Computed values

We ran r2SCAN meta-GGA on the (110) face of pyrochlore Sc2Mn2O7 and found that its IP is 6.18 eV.
When the (101) surface of RbTl3O5 in Pnma is calculated with r2SCAN meta-GGA, the IP is 4.74 eV.